Computed values

According to HSE06, Ta2Nb2CN (#156) has a DOS within ~0.2 eV of E_F of 0.314 states/eV per atom. According to LDA, In2PdNi intermetallic (#123) (+4.5% shear, axes [001] and [100]) has a DOS within ~0.2 eV of E_F of 0.387 states/eV per atom, a mean Fermi speed of 8.047 10⁵ m/s, a strain energy per atom of 6.867 meV per atom and a shear stress of 3.158 GPa. At the r2SCAN level, Ti3Fe2Ga3 intermetallic (#189) shows a DOS within ~0.2 eV of E_F of 0.727 states/eV per atom. According to PBEsol, InAl2AsBi2 (#156) has a DOS within ~0.2 eV of E_F of 0.104 states/eV per atom, a G_Hill of 19.40 GPa, a Young's modulus (Voigt–Reuss–Hill average) of 51.01 GPa, an elastic stiffness constant C11 of 72.27 GPa, an elastic stiffness constant C12 of 34.60 GPa and an elastic stiffness constant C13 of 28.30 GPa. At the HSE12s level, IrAgCu3 (Cm) (+3.6% biaxial strain in the (001) plane) (remark: doubtful: the k-mesh, or the interpolation on it, may be too coarse) shows a DOS within ~0.2 eV of E_F of 0.446 states/eV per atom. At the optB88-vdW level, MnZnGe (manganese zinc germanide) (#129) (remark: not the ground state) shows a DOS within ~0.2 eV of E_F of 0.615 states/eV per atom, a spin polarization near E_F of -31.23 % and a maximum spin magnetic moment on a single atom of 2.299 Bohr magnetons. At the r2SCAN+rVV10 level, Cr2AlB (chromium aluminum boride) (#194) (under uniaxial strain of +1.6% in the [11-20] direction) shows a DOS within ~0.2 eV of E_F of 0.771 states/eV per atom, a strain energy per atom of 2.089 meV per atom and an axial stress under uniaxial loading (tensile positive) of 3.967 GPa. According to PBEsol, AgZrPd2 intermetallic (#123) has a DOS within ~0.2 eV of E_F of 0.362 states/eV per atom, a mean Fermi speed of 5.516 10⁵ m/s, a G_Hill of 50.92 GPa, a Young's modulus (Voigt–Reuss–Hill average) of 138.2 GPa, an elastic stiffness constant C11 of 198.9 GPa and an elastic stiffness constant C12 of 172.0 GPa. According to WC, MoGa2Al intermetallic (#139) has a DOS within ~0.2 eV of E_F of 0.887 states/eV per atom and a mean Fermi speed of 2.924 10⁵ m/s. At the mBEEF level, NbVMo2 intermetallic (#216) shows a DOS within ~0.2 eV of E_F of 0.689 states/eV per atom and a mean Fermi speed of 6.639 10⁵ m/s. At the LAK level, InSe (I4/mmm) shows a DOS within ~0.2 eV of E_F of 0.129 states/eV per atom. At the r2SCAN level, NaPd3B (sodium palladium boride) (#191) shows a DOS within ~0.2 eV of E_F of 0.194 states/eV per atom. According to HISS, A15 Mo3Sn has a DOS within ~0.2 eV of E_F of 0.462 states/eV per atom. According to TM, TaNbCo intermetallic (#69) has a DOS within ~0.2 eV of E_F of 0.879 states/eV per atom. At the MGGAC level, infinite-layer SrCuO2 (under uniaxial strain of +3.6% in the [110] direction) shows a DOS within ~0.2 eV of E_F of 0.185 states/eV per atom and a mean Fermi speed of 6.560 10⁵ m/s. At the LDA level, VZn3 (Fm-3m) shows a DOS within ~0.2 eV of E_F of 0.915 states/eV per atom, a mean Fermi speed of 2.626 10⁵ m/s and a spin polarization near E_F of 58.21 %. At the r2SCAN level, ordered Sn0.3Si0.7 (#119) (under uniaxial strain of -3% in the [110] direction) (remark: doubtful: the average over energy may be far from the value at the Fermi level itself, and can even change the other way) shows a DOS within ~0.2 eV of E_F of 0.121 states/eV per atom. According to LDA, Zr2MgAl intermetallic (#47) (same cell size and shape as Zr2ZnAl) has a DOS within ~0.2 eV of E_F of 0.705 states/eV per atom and a mean Fermi speed of 3.777 10⁵ m/s. At the HSE06 level, WTiN (C2/m) (on the lattice of WMoN) shows a DOS within ~0.2 eV of E_F of 0.442 states/eV per atom. According to rev-vdW-DF2, RePt8 intermetallic (#139) has a DOS within ~0.2 eV of E_F of 1.294 states/eV per atom. According to r2SCAN, MnCo2Zn4 intermetallic (#166) has a DOS within ~0.2 eV of E_F of 0.409 states/eV per atom, a spin polarization near E_F of -17.40 % and a maximum spin magnetic moment on a single atom of 3.582 Bohr magnetons. At the r2SCAN level, FeCo2NiN (P4/mmm) (on the lattice of FeCo2PdN) shows a DOS within ~0.2 eV of E_F of 0.663 states/eV per atom, a spin polarization near E_F of -71.46 % and a maximum spin magnetic moment on a single atom of 2.883 Bohr magnetons. At the vdW-DF2 level, PdNi2Ge4 (palladium nickel germanide) (#166) shows a DOS within ~0.2 eV of E_F of 0.367 states/eV per atom. According to optB88-vdW, PdAu2Sn4 intermetallic (#166) (under uniaxial strain of +3% in the [0001] direction) has a DOS within ~0.2 eV of E_F of 0.441 states/eV per atom, a strain energy per atom of 1.865 meV per atom and an axial stress under uniaxial loading (tensile positive) of 0.895 GPa.